{"compound": "WSi₂", "space_group": "I4/mmm", "system": "tungsten vacancy (VW)", "method": "RPBE + dilute-defect thermodynamics with r2SCAN vibrations", "remark": "the same calculation in r2SCAN missed its lab check on diffusion in compounds; may not be converged with the cell's size", "log₁₀ of the thermal-equilibrium defect concentration per lattice site at 400 °C at exact stoichiometry": -12.6, "base-10 logarithm of the equilibrium number of defects per lattice site at 400 °C in off-stoichiometric material with 0.2 at.% excess silicon": -2.5, "base-10 logarithm of the equilibrium number of defects per lattice site at 400 °C in off-stoichiometric material with 0.2 at.% excess tungsten": -31.3}